Computed values

## cubic Rh<sub>6</sub>Al<sub>2</sub>B (Fm-3m)
PET-MAD-S 1.6 (machine-learned potential) results
lowest Γ-point phonon frequency excluding acoustic modes (imaginary reported as negative): 35.50 cm^-1

## tetragonal SrTi<sub>2</sub>Ir<sub>3</sub> (P4/mmm)
HSE results
lowest Γ-point phonon frequency excluding acoustic modes (imaginary reported as negative): 64.63 cm^-1